Computed values

r²SCAN + SOC run on BaNi3Cu2 (P6/mmm) finished: orbital moments (spins along c, Ni) = 0.028 μB, orbital moments (spins along a, Ni) = 0.027 μB
r²SCAN run on Rh-In-Ga compound Rh₆In₅Ga (No. 65) finished: electrons per atom (filled shells, Ga 4s) = 1.0, band centre from the Fermi level (filled shells, Ga 4s) = -7.71 eV, electrons per atom (filled shells, Ga 4p) = 2.0, band centre from the Fermi level (filled shells, Ga 4p) = -4.29 eV
r²SCAN run on W-Rh-Pt compound WRhPt₄ (No. 47) finished: energy of formation = -0.2 eV per atom
r²SCAN run on MgTiPd2Cu2Al2 (P-4m2) finished: shear modulus = 53.0 GPa, Young's modulus = 140 GPa, Poisson ratio = 0.32, density = 6.72 g/cm³, hydrostatic bulk modulus = 134 GPa, universal anisotropy index = 1.7
r²SCAN shifted to the HSE06 gap run on La2Zr2O5S2 (I4/mmm) finished: onset of direct absorption at 1 per μm = 3.98 eV, calculated onset above band gap = 0.71 eV, onset of direct absorption at 10 per μm = 4.80 eV, direct absorption at 589 nm = 0.00 per μm, efficiency of an ideal solar cell 0.5 μm thick by direct absorption = 0.3 %
r²SCAN+rVV10 run on Ba₂TeI₂ (No. 164) finished: field gradient Vzz (I) = -1.50 ×10²¹ V/m², field gradient's asymmetry (I) = 0.00, quadrupole coupling size (I) = 25.0 MHz, highest NQR line (I) = 7.49 MHz
r²SCAN run on NbV8W3 (P3m1) finished: mean interband ε2 from 800 to 2500 nm = 43
r²SCAN run on Ag₃GeF₆ (No. 58) finished: nearest neighbours (Ge–F) = 1.79 Å, nearest neighbours (Ag–F) = 2.43 Å